{"compound": "hydrated lime", "space_group": "P21/c, monoclinic", "method": "DFT-r2SCAN", "elastic tensor component C46 [GPa]": -3.2}
{"compound": "1T-platinum ditelluride", "method": "r2SCAN+rVV10", "elastic tensor component C11 [GPa]": 166, "elastic tensor component C12 [GPa]": 54.0, "elastic tensor component C13 [GPa]": 34.0, "elastic tensor component C33 [GPa]": 47.6, "elastic tensor component C44 [GPa]": 33.0, "elastic tensor component C14 [GPa]": -18.8}
{"compound": "weberite-type Ag2F7InNi", "method": "r2SCAN+U", "elastic tensor component C11 [GPa]": 140, "elastic tensor component C12 [GPa]": 71.6, "elastic tensor component C13 [GPa]": 56.0, "elastic tensor component C22 [GPa]": 105, "elastic tensor component C23 [GPa]": 59.1, "elastic tensor component C33 [GPa]": 89.6}
{"compound": "CaZn6Zr2", "space_group": "P6/mmm, hexagonal", "method": "DFT-r2SCAN", "elastic tensor component C11 [GPa]": 189, "elastic tensor component C12 [GPa]": 42.9, "elastic tensor component C13 [GPa]": 55.8, "elastic tensor component C33 [GPa]": 122, "elastic tensor component C44 [GPa]": 53.6}
{"compound": "Al3Mn2Ti3", "space_group": "Immm, orthorhombic", "method": "DFT-r2SCAN", "elastic tensor component C11 [GPa]": 154, "elastic tensor component C12 [GPa]": 83.7, "elastic tensor component C13 [GPa]": 75.6, "elastic tensor component C22 [GPa]": 144, "elastic tensor component C23 [GPa]": 70.8, "elastic tensor component C33 [GPa]": 127}
{"compound": "Cu3F8", "space_group": "P21/c, monoclinic", "method": "DFT-r2SCAN", "elastic tensor component C46 [GPa]": 1.6}
{"compound": "BaGd2S4", "space_group": "Pnma, orthorhombic", "method": "r2SCAN+rVV10", "elastic tensor component C11 [GPa]": 83.8, "elastic tensor component C12 [GPa]": 37.6, "elastic tensor component C13 [GPa]": 36.0, "elastic tensor component C22 [GPa]": 122, "elastic tensor component C23 [GPa]": 49.8, "elastic tensor component C33 [GPa]": 110}
{"compound": "Ca6Mg5Zn", "space_group": "Cmmm, orthorhombic", "method": "DFT-r2SCAN", "elastic tensor component C11 [GPa]": 58.7, "elastic tensor component C12 [GPa]": 2.4, "elastic tensor component C13 [GPa]": 21.4, "elastic tensor component C22 [GPa]": 58.1, "elastic tensor component C23 [GPa]": 21.9, "elastic tensor component C33 [GPa]": 38.9}